DFT results

formula & space group & case & functional & remark & result \\
\hline
InP & #216 & substitutional C on the P site at the In-core 90° Shockley partial, Burgers vector 1/6⟨112⟩, line along ⟨110⟩, glide plane (111), core structure: glide set, with the double-period reconstruction, one defect per 16.7 Å of line & r2SCAN & not checked against measurements; includes the potential of a charged line, which depends on the cell & charge transition level ε(+1/-1) at the dislocation core, relative to the bulk VBM 0.92 eV \\
Si & #227 & Si-site Cd impurity at the 90-degree Shockley partial dislocation, Burgers vector 1/6⟨112⟩, line along ⟨110⟩, glide plane (111), core structure: glide set, with the single-period reconstruction, one defect per 15.4 Å of line & r2SCAN & not checked against measurements & ε(+1/0) − E$_{VBM}$ in the bulk 0.07 eV; ε(0/-1) − E$_{VBM}$ in the bulk 0.30 eV; ε(-1/-2) − E$_{VBM}$ in the bulk 0.63 eV \\
SiC & #186 & Ta dopant on the Si sublattice at the C core of the 90° Shockley partial on the basal plane, 4H polytype, Burgers vector 1/3⟨1-100⟩, line along ⟨11-20⟩, glide plane (0001), core structure: glide set, with the single-period reconstruction, one defect per 12.3 Å of line & r2SCAN & not checked against measurements & charge transition level ε(+1/0) at the dislocation core, relative to the bulk VBM 0.97 eV; charge transition level ε(0/-1) at the dislocation core, relative to the bulk VBM 1.37 eV; ε(+1/0) − E$_{VBM}$ in the bulk 2.18 eV \\